Q: What does DFT (PBEsol) give for Mo substituting for In in CuAu-ordered CuInS2 [P-4m2] (1 in 8)?
A: The substitution energy is 1.69 eV.

Q: What does rVV10 give for a sheet of PdSnSe3 [P21/m] (1 layer) (remark: doubtful: the k-mesh, or the interpolation on it, may be too coarse)?
A: The density of states within about 0.2 eV of the Fermi energy is 0.365 states/eV per atom.

Q: What does r2SCAN+D3(BJ)-ATM give for the neutral Ag vacancy (V$_{\mathrm{Ag}}$) in NaAg$_{2}$PS$_{4}$ [I$\bar{4}$2m] (supercell size: 32 atoms)?
A: The calculated largest eigenvalue gap in the neighborhood of the Fermi level is 2.198 eV and the calculated occupied-unoccupied gap is 0.000 eV.

Q: What does DFT (PBEsol) give for the (001) MnGaSi surface [I4/mmm] (9.2 Å thick layer)?
A: The calculated bandgap is 0.00 eV.

Task: estimate the vdW-DF-cx result for KBiO$_{2}$ [C2/c].
Answer: calculated largest eigenvalue gap in the neighborhood of the Fermi level 1.758 eV and calculated occupied-unoccupied gap 1.758 eV

Q: What does PET-OMAD-S (machine-learned potential) give for CaZrP2 [R3m]?
A: The E$_{form}$ is -1.23 eV per atom.

Task: estimate the DFT (PBEsol) result for TiCu8 [I4/mmm].
Answer: density of states within about 0.2 eV of the Fermi energy 0.711 states/eV per atom

Q: What does SCAN+rVV10 give for the neutral Co vacancy (V$_{\mathrm{Co}}$) in Fe$_{5}$Co [P4/mmm] (supercell size: 24 atoms)?
A: The density of states within about 0.4 eV of the Fermi energy is 0.708 states/eV per atom, the spin polarization near E$_{F}$ is -38.69 %, the M$_{tot}$ per cell is 57.47 μB and the maximum spin magnetic moment on a single atom is 2.796 μB.

Task: estimate the DFT (PBEsol) result for ζ-Nb$_{2}$O$_{5}$.
Answer: E$_{form}$ -2.73 eV per atom
As measured, Nb2O5 (phase not stated) has a formation enthalpy of -463.2 kcal/mol, or -2.869 eV/atom (298 K).

Q: What does HSE06 hybrid DFT give for a (11$\bar{2}$0)-oriented film of MgZnIn (~9 Å thick) (remark: doubtful)?
A: The density of states within about 0.2 eV of the Fermi energy is 0.425 states/eV per atom.

Task: estimate the DFT (PBEsol) result for a neutral Sn vacancy (next to 3 S and 3 Se) in a sheet of Sn2PtS4Se2 (27-atom cell) (remark: doubtful).
Answer: CBM depth below vacuum 5.29 eV

Q: What does HSE06 hybrid DFT give for neutral interstitial Cu (Cu$_{\mathrm{i}}$) in PtNi$_{3}$O$_{6}$ [R3] (supercell size: 40 atoms)?
A: The calculated largest eigenvalue gap in the neighborhood of the Fermi level is 1.560 eV, the calculated occupied-unoccupied gap is 0.000 eV, the M$_{tot}$ per cell is 5 μB and the maximum spin magnetic moment on a single atom is 1.669 μB.

Q: What does HSE06 hybrid DFT give for Hf4Pt4AlInSb2 [I-4]?
A: The calculated bandgap is 1.27 eV.

Task: estimate the HSE06 hybrid DFT result for ordered Ti$_{4}$Al$_{1.5}$Ga$_{1.5}$ [C2/m].
Answer: calculated bandgap 0.00 eV

Task: estimate the r2SCAN meta-GGA result for ordered Zr$_{2.5}$Ti$_{0.5}$Si$_{2}$ [P4/m].
Answer: density 5.620 g cm⁻³, mean NN distance 2.623 angstrom, a-axis length 6.988 angstrom, c-axis length 3.729 angstrom, mean bond length at the Ti site for 4-fold coordination 2.743 angstrom and mean bond length at the Zr site for 4-fold coordination 2.768 angstrom

Q: What does HISS+SOC give for the (110) surface of chalcopyrite GaAlAs2 [I-42d] (6.0 Å film)?
A: The calculated direct gap E$_{g}$,dir is 1.273 eV.